{"compound": "orthorhombic HfZrO4", "space_group": "Pmmn, orthorhombic", "system": "(010)-oriented surface, 5.4 Å slab", "method": "HSE06@PBE", "electron affinity [eV]": 1.67}
{"compound": "trigonal AlBN2", "space_group": "P3m1, trigonal", "system": "(11-20)-oriented surface, 5.7 Å slab", "method": "PBEsol", "electron affinity [eV]": 2.83}
{"compound": "β-Si3N4", "system": "(0001)-oriented surface, 4.4 Å slab", "method": "BLYP", "electron affinity [eV]": 4.28, "observed": "Si3N4 (amorphous): electron affinity 2.1 eV"}
{"compound": "PbGeS2", "system": "sheet", "method": "HSE06", "electron affinity [eV]": 2.61}
{"compound": "wurtzite GaSb", "space_group": "P63mc", "system": "(10-10) surface, 11.2 Å film", "method": "PBEsol", "electron affinity [eV]": 4.11, "observed": "GaSb (zincblende, F-43m): electron affinity 4.03 eV (300 K)"}
{"compound": "ScN", "system": "(001) film, about 14 Å thick", "method": "r2SCAN", "electron affinity [eV]": 3.38}
{"compound": "monoclinic NbVO5", "space_group": "Cm, monoclinic", "system": "(010)-oriented surface, 5.6 Å slab", "method": "RPBE", "electron affinity [eV]": 4.85}
{"compound": "NaNbCl6", "space_group": "P21/c", "system": "sheet, 1 layer", "method": "PBE+D3(BJ)", "electron affinity [eV]": 5.35}
{"compound": "rhombohedral Al4BiAs2Sb", "space_group": "R3m, rhombohedral", "system": "(11-20)-oriented surface, 10.7 Å slab", "method": "PBE", "electron affinity [eV]": 4.31}
{"compound": "rock-salt SrS", "system": "(110)-oriented surface, 4.2 Å slab", "method": "PBE", "electron affinity [eV]": 1.97}
{"compound": "orthorhombic Na2Se3", "space_group": "Cmc21, orthorhombic", "system": "(110)-oriented surface, 11.6 Å slab", "method": "PBEsol", "electron affinity [eV]": 3.87}
{"compound": "Bi2OS2", "system": "sheet", "method": "PBEsol", "electron affinity [eV]": 4.15}
{"compound": "InAlPAs", "space_group": "Pm", "system": "(010) surface, 10.2 Å film", "method": "PBE0@PBE", "electron affinity [eV]": 3.86}
{"compound": "trigonal Cd2SSe", "space_group": "P3m1, trigonal", "system": "(11-20)-oriented surface, 4.2 Å slab", "method": "PBEsol", "electron affinity [eV]": 3.76}
{"compound": "RbBr", "system": "(001) film, ~10 Å thick", "method": "PBE", "electron affinity [eV]": 1.55}
{"compound": "trigonal SiGe", "space_group": "P3m1, trigonal", "system": "(11-20)-oriented surface, 5.9 Å film with H-terminated surfaces", "method": "PBE", "electron affinity [eV]": 2.91}
{"compound": "alpha-GeTe", "space_group": "R3m, rhombohedral", "system": "(11-20)-oriented surface, 12.7 Å slab", "method": "PBE0@PBE", "electron affinity [eV]": 3.70, "observed": "GeTe (R3m): electron affinity 4.2 eV (2e+20 carriers per cm³, from Al-Al2O3-GeTe junction, tunnelling)"}
{"compound": "perovskite BaZrS3", "space_group": "Pnma", "system": "(100) surface, 10.6 Å film", "method": "r2SCAN", "electron affinity [eV]": 4.72}
{"compound": "alpha-PbO", "space_group": "P4/nmm, tetragonal", "system": "sheet, 2 layers thick", "method": "rev-vdW-DF2", "electron affinity [eV]": 2.48}
{"compound": "rhombohedral NaNCO", "space_group": "R3m, rhombohedral", "system": "(11-20)-oriented surface, 6.9 Å slab", "method": "PBE", "electron affinity [eV]": 1.56}
{"compound": "monoclinic ZnSiS3", "space_group": "Cc, monoclinic", "system": "(010)-oriented surface, 16.7 Å slab", "method": "HSE06@PBE", "electron affinity [eV]": 3.94}
{"compound": "Sn3S4Se2", "system": "sheet", "method": "PBE", "remark": "doubtful", "electron affinity [eV]": 5.24}
{"compound": "orthorhombic Zr2N2O", "space_group": "Pnma, orthorhombic", "system": "(001)-oriented surface, 16.8 Å slab", "method": "PBEsol", "electron affinity [eV]": 4.09}
{"compound": "zinc-blende HgTe", "system": "(110)-oriented surface, 4.6 Å slab", "method": "PBEsol", "electron affinity [eV]": 3.68, "observed": "HgTe (F-43m): electron affinity 5.5 eV"}